Computed values

Ga2AlB3N6 in Amm2, at 6 GPa by PET-MAD-S 1.6+D3(BJ) (machine-learned potential) → volume 10.3 Å³/atom
AuMn in No. 221 by PBE+SOC (remark: not the ground state) → net magnetic moment 2.00 μB/atom
ordered W₀.₅Mo₀.₅Ge₀.₅Si₁.₅ in No. 38 by BLYP → formation energy 0.04 eV/atom
NaLaHfNbO6 in F-43m by r²SCAN → volume 13.2 Å³/atom
ordered Cd₀.₅Zn₀.₅S in No. 156 by PBEsol+D3 → calculated band gap 1.49 eV
NiBN2 in P-6m2 by GGA-PBE → density of states at the Fermi level 0.386 states/eV per atom
ordered GaP₀.₂₅As₀.₇₅ in No. 121, -3% biaxial strain in the (001) plane by GGA-PBE → volume 22.1 Å³/atom
TiMo6 in Fmmm by EAM (force field) → shear modulus (Hill average) 105.3 GPa, Young's modulus (Hill average) 274.1 GPa, Poisson's ratio (Hill average) 0.301, longitudinal speed of sound in a polycrystal 6.301 km/s, transverse speed of sound in a polycrystal 3.361 km/s, elastic Debye temperature 444.9 K